Computed values

Compound	Space group	Case	Method	Remark	ΔE_sub [eV]
Rh1 Te2 Y6	P31m	chlorine-on-tellurium substitution, 1 in 6	TM	doubtful: it includes the strain energy of another functional's geometry	1.1
cubic copper(I) nitride	-	niobium-on-copper substitution, 1 in 24	HSE06 hybrid DFT	doubtful: the run may have ended in a false, metastable or unconverged electronic or spin state	2.1
lead(IV) oxide	Pnma	tin-on-lead substitution, 1 in 8	r²SCAN+SOC	doubtful: it includes the strain energy of another functional's geometry	-2.5
Hf5 In3	P63/mcm	tungsten-on-hafnium substitution (8-fold site), 1 in 20	r²SCAN+SOC	doubtful: it includes the strain energy of another functional's geometry	0.9
zircon lutetium orthovanadate	-	tellurium-on-vanadium substitution, 1 in 8	r²SCAN+rVV10	-	7.6
cobalt phosphoselenide	P21/c	sulfur-on-phosphorus substitution, 1 in 8	r2SCAN meta-GGA	-	0.6
NaMgAsO4	I-4	Ge substituting for As, 1 in 5	r2SCAN meta-GGA	-	1.9
ZrSn2Se6	-	P substituting for Se in a sheet, 1 in 24	DFT (PBEsol)	-	1.7
In1 N1 Ni3	Pm-3m	cadmium-on-indium substitution, 1 in 8	DFT-LDA	doubtful: it includes the strain energy of another functional's geometry	-0.1
PtCoO2	R-3m	Ag substituting for Pt, 1 in 7	r2SCAN meta-GGA	-	0.8
Mo3 Ru1	Pm-3n	copper-on-ruthenium substitution, 1 in 8	r²SCAN+SOC	-	0.5
1T-ZrTe2	P-3m1	Fe substituting for Zr, 1 in 9	MACE-MPA-0 (machine-learned potential)	doubtful: it includes the strain energy of another functional's geometry	3.3